LuHfHO3 [Pc]; r2SCAN meta-GGA; mass per unit volume 9.27 g/cc
I6 Mn1 Th1 [R-3]; r2SCAN+rVV10; mass per unit volume 5.49 g/cc; energy relative to the most stable decomposition products 61 meV/atom; cohesive energy of the solid 3.44 eV atom⁻¹
O9 P2 Si1 V1 [P4/ncc]; r2SCAN+U; mass per unit volume 3.04 g/cc; energy relative to the most stable decomposition products 6 meV/atom
H2Si3O6 [P43212]; r2SCAN meta-GGA; mass per unit volume 2.41 g/cc; energy relative to the most stable decomposition products 76 meV/atom; cohesive energy of the solid 5.64 eV atom⁻¹
H4 I5 N1 Sn1 [P-42m], nonmagnetic calculation; r2SCAN meta-GGA; mass per unit volume 3.07 g/cc; cohesive energy of the solid 2.56 eV atom⁻¹
Al1 Br6 Cs2 Cu1 [C2]; DFT (PBE); mass per unit volume 2.90 g/cc; energy relative to the most stable decomposition products 9 meV/atom; cohesive energy of the solid 2.96 eV atom⁻¹
corundum-type Cr2O3; r2SCAN meta-GGA; mass per unit volume 5.24 g/cc; energy relative to the most stable decomposition products -170 meV/atom; cohesive energy of the solid 5.53 eV atom⁻¹ [lab value: density = 5.2 g/cm³ (hexagonal), cohesive energy = 5.54 eV per atom (heats of formation)]
As2 Cd1 Ra2 [Ibam]; r2SCAN+rVV10; mass per unit volume 6.87 g/cc; energy relative to the most stable decomposition products 14 meV/atom; cohesive energy of the solid 3.18 eV atom⁻¹
KNiO2 [C2/m]; r2SCAN+U; mass per unit volume 3.14 g/cc
F3 Ir1 [R-3c]; r2SCAN+rVV10; mass per unit volume 8.77 g/cc; energy relative to the most stable decomposition products -54 meV/atom; cohesive energy of the solid 4.07 eV atom⁻¹
Fe1 Lu1 Mn1 O4 [R3m]; r2SCAN+U+rVV10; mass per unit volume 6.66 g/cc; energy relative to the most stable decomposition products 37 meV/atom
Ge2 Li1 O6 Sc1 [R3]; r2SCAN meta-GGA; mass per unit volume 5.09 g/cc; energy relative to the most stable decomposition products 108 meV/atom; cohesive energy of the solid 5.37 eV atom⁻¹
Eu1 K1 Mn2 O6 [P4/mmm]; r2SCAN meta-GGA; mass per unit volume 6.16 g/cc; energy relative to the most stable decomposition products 42 meV/atom; cohesive energy of the solid 4.96 eV atom⁻¹; total DOS at the Fermi energy 0.07 per eV per atom
Ag1 Hg1 I1 S1 [Pmma]; r2SCAN+D4; mass per unit volume 6.65 g/cc; energy relative to the most stable decomposition products -8 meV/atom [lab value: Ag1 Hg1 I1 S1 (high-temperature orthorhombic): density = 6.67 g/cm³ (directly measured density)]
Ca1 Ru3 Si2 [P6/mmm]; r2SCAN meta-GGA; mass per unit volume 6.81 g/cc; energy relative to the most stable decomposition products 172 meV/atom; cohesive energy of the solid 5.53 eV atom⁻¹; total DOS at the Fermi energy 0.70 per eV per atom
CuAlP2Se6 [R3]; r2SCAN+rVV10; mass per unit volume 4.51 g/cc; cohesive energy of the solid 3.48 eV atom⁻¹